orthorhombic ordered Cu2Cd0.5Hg0.5I4 (Amm2) by GFN1-xTB (tight binding) => directionally averaged hole effective mass (harmonic mean) 1.012 m_e, G_VRH 11.39 GPa, VRH Young's modulus 28.71 GPa, Poisson's ratio (Voigt–Reuss–Hill average) 0.261, isotropic aggregate VP 2.495 km/s
monoclinic CaOF (C2/m) by AM05 (remark: doubtful) => directionally averaged hole effective mass (harmonic mean) 8.001 m_e
tetragonal AgRaSF (P4/nmm), +1.5% axial strain in the [001] direction by GGA-PBEsol => directionally averaged hole effective mass (harmonic mean) 0.656 m_e, ΔE vs. the undeformed cell 0.572 meV atom⁻¹, uniaxial stress (tension positive) 0.668 GPa
tetragonal CClSb (I4mm) by rVV10 (remark: doubtful) => directionally averaged hole effective mass (harmonic mean) 1.042 m_e
RbAuF6 (R-3) by PBEsol+D3(BJ) => directionally averaged hole effective mass (harmonic mean) 4.463 m_e
orthorhombic PtCs2Te2 (Immm) by vdW-DF => directionally averaged hole effective mass (harmonic mean) 0.907 m_e
monoclinic GaInRb2As2O (Cm), at 3 GPa by GGA-PBEsol (remark: doubtful) => directionally averaged hole effective mass (harmonic mean) 0.365 m_e
Fr4Mg2Se3O (Cm) by r²SCAN => directionally averaged hole effective mass (harmonic mean) 2.842 m_e
Ga2Si4O11 (P-1), on the lattice of Al2Si4O11 by HSE06+D3 (remark: doubtful) => directionally averaged hole effective mass (harmonic mean) 4.486 m_e
cubic sodium thioarsenate (I-43m) by DFT-LDA => directionally averaged hole effective mass (harmonic mean) 0.862 m_e
monoclinic ordered InP0.6As0.4 (C2) by r²SCAN => directionally averaged hole effective mass (harmonic mean) 0.114 m_e
triclinic ordered AgCd0.5Zn1.5GaS4 (P1), +1.5% axial strain in the [010] direction by GGA-PBEsol => directionally averaged hole effective mass (harmonic mean) 0.425 m_e, ΔE vs. the undeformed cell 0.957 meV atom⁻¹, uniaxial stress (tension positive) 1.061 GPa
tetragonal GaCd2LiS4 (I-4) by PBEsol+D3(BJ) => directionally averaged hole effective mass (harmonic mean) 0.487 m_e
cubic ZrK2PoO6 (Fm-3m) by r²SCAN (remark: doubtful) => directionally averaged hole effective mass (harmonic mean) 1.477 m_e
tetragonal ordered CaSrSi0.5Ge0.5 (P-4m2) by vdW-DF-C09 (remark: doubtful) => directionally averaged hole effective mass (harmonic mean) 0.567 m_e
monoclinic AlMg2NaSeS3 (Cm), biaxial ε∥ = -2%, (010) plane by mTASK => directionally averaged hole effective mass (harmonic mean) 2.199 m_e
trigonal GeSi11 (P31m) by revTPSS => directionally averaged hole effective mass (harmonic mean) 0.259 m_e
rhombohedral Pb2Ge3Se5 (R-3m) by AK13 (remark: doubtful) => directionally averaged hole effective mass (harmonic mean) 0.103 m_e
Sc2InGaO6 (R3), -0.75% uniaxial strain along [11-20] by GGA-PBEsol (remark: doubtful) => directionally averaged hole effective mass (harmonic mean) 1.900 m_e
monoclinic C8H6S2 (P2_1/c) by PBEsol+D3(BJ) => directionally averaged hole effective mass (harmonic mean) 5.016 m_e
SiP2O7 (P63/m) by WC => directionally averaged hole effective mass (harmonic mean) 1.811 m_e
triclinic ZrICl (P1), ordered P1 structure by DFT-LDA => directionally averaged hole effective mass (harmonic mean) 0.889 m_e
orthorhombic silver dicyanamide (Cmcm), -1% axial strain in the [001] direction by r²SCAN (remark: doubtful) => directionally averaged hole effective mass (harmonic mean) 1.110 m_e
Rb2NaP (P63/mmc) by vdW-DF3-opt2 (remark: doubtful: the gap is so narrow that the bands may be inverted) => directionally averaged hole effective mass (harmonic mean) 1.036 m_e
trigonal ordered Pb2ZnS1.5Te1.5 (P3m1), at 3 GPa by r²SCAN => directionally averaged hole effective mass (harmonic mean) 0.353 m_e
trigonal Zn2PbSe2Te (P3m1) by TASK => directionally averaged hole effective mass (harmonic mean) 0.539 m_e
rhombohedral ordered Mg0.4Zn0.6S0.2Se0.8 (R3m), biaxial ε∥ = -1.5%, (10-10) plane by GGA-PBEsol => directionally averaged hole effective mass (harmonic mean) 0.362 m_e, ΔE vs. the undeformed cell 3.413 meV atom⁻¹, mean in-plane stress σ∥ (positive = tensile) -1.518 GPa
rhombohedral BaP2HfO6 (R-3) by mBEEF => directionally averaged hole effective mass (harmonic mean) 0.852 m_e
triclinic CuAg2PO4 (P1), uniaxial [001] strain of +1.6%, laterally clamped by GGA-PBEsol => directionally averaged hole effective mass (harmonic mean) 2.373 m_e, ΔE vs. the undeformed cell 0.613 meV atom⁻¹, uniaxial stress (tension positive) 1.399 GPa
Mg2SnSiN4 (Ama2) by AK13 => directionally averaged hole effective mass (harmonic mean) 1.692 m_e
C4H12Br4FeP (F-43m) by rVV10 => directionally averaged hole effective mass (harmonic mean) 1.065 m_e, maximum spin magnetic moment on a single atom 3.673 μ_B
monoclinic ordered Hf0.5Zr0.5GeO4 (Cm) by r²SCAN => directionally averaged hole effective mass (harmonic mean) 2.414 m_e